First-principles data

According to r²SCAN+rVV10, Ti(OiPr)4 adsorbed on amorphous Al2O3 with 7.2 OH per nm² (coverage 0.45 per nm², intact) (remark: one small patch, and a learned potential made the glass; the surface is metastable, as it has a lower form; a bond of the surface opens) has a shortest Ti-O bond length between adsorbate and surface of 2.28 angstrom, a shortest O-Al bond length between adsorbate and surface of 1.84 angstrom, a maximum change in Ti–O bond length upon adsorption of 0.178 angstrom, a maximum change in C–O bond length upon adsorption of 0.041 angstrom and a maximum change in C–H bond length upon adsorption of -0.010 angstrom. According to r²SCAN+rVV10, Ti(OEt)4 adsorbed on α-cristobalite SiO2(101) with 4.9 single silanols per nm² (0.61 intact molecules per nm²) has a shortest Ti-O bond length between adsorbate and surface of 2.43 angstrom, a min. d(H···O), H-bond with surface O-H as the donor of 1.66 angstrom, a maximum change in Ti–O bond length upon adsorption of 0.088 angstrom and a maximum change in C–O bond length upon adsorption of 0.026 angstrom.